Calculated properties

crystal  space group  functional  result
cubic RhRuFeGe  F-43m  r2SCAN  magnetisation 1.01 T; spin polarisation at Fermi level -43 %
KMgVBr6  C2/c  r²SCAN+U+rVV10  magnetisation 0.084 T
hexagonal Y₅Sb₃  P6₃/mcm  r²SCAN+rVV10  magnetisation 0.066 T; spin polarisation at Fermi level -14 %
Gd2Zn(SO4)2(TeO3)2  P-1  r2SCAN  magnetisation 0.56 T
rhombohedral ScY₃Ca₄Te₈  R-3m  r²SCAN+rVV10  magnetisation 0.005 T; spin polarisation at Fermi level 2 %
EuPdSi  P213  r2SCAN  magnetisation 1.22 T; spin polarisation at Fermi level 61 %
rhombohedral Mn₃Cu₃Se₈  R-3m  r2SCAN  magnetisation 0.37 T; spin polarisation at Fermi level 33 %
monoclinic TiK₃Br₆  P2₁/c  r²SCAN+U+rVV10  magnetisation 0.036 T
RhVSe4  P-1  r²SCAN+rVV10  magnetisation 0.076 T; spin polarisation at Fermi level 20 %
triclinic Cu₂AgSiF₈  P-1  r2SCAN  magnetisation 0.079 T
orthorhombic Ir₃NiCo₂  Cmmm  r2SCAN  magnetisation 0.13 T; spin polarisation at Fermi level -10 %
tetragonal BiCe₂N  P4/nmm  r²SCAN+rVV10  magnetisation 0.22 T; spin polarisation at Fermi level 85 %